[r²SCAN+D4] S₅Ta₂Ti₂ [R3m]: quasi-static Q_LSPR (−ε1/ε2) at 633 nm = 0.00, R(633 nm) = 40 %, flat-surface absorptance averaged over the solar spectrum = 53 %, visible light transmittance of a film 10 nm thick = 53 %
[r²SCAN+rVV10] BrHLu [R-3m]: quasi-static Q_LSPR (−ε1/ε2) at 633 nm = 0.00, R(633 nm) = 25 %, luminous transmittance T_lum at a film thickness of 10 nm = 57 %